DFT results

V-Cr-Mn compound V3CrMn4 [P4/mmm]; r²SCAN; absorption of a small sphere in water (400 to 700 nm) 11 μm²/μm³; absorption of a small sphere in water (700 to 1350 nm) 5.7 μm²/μm³